With HSE06, we obtain for a neutral Y antisite on the Pt site (site 4 of 4) in Y2Pt9Ag intermetallic in No. 123 (24 atoms per supercell) a density of electronic states g(E) within roughly 0.4 eV on either side of the Fermi level of 0.471 states/eV per atom.